formula; functional; remark; energy of the substitutional Ni above the most stable state of Ni there [eV]; energy of the pair of substitutional Ni and a vacancy on Ru sites above the most stable state of Ni there [eV]
Ni diffusion in bulk hcp Ru; RPBE; the same calculation in r2SCAN missed its lab check; 0.00; 2.56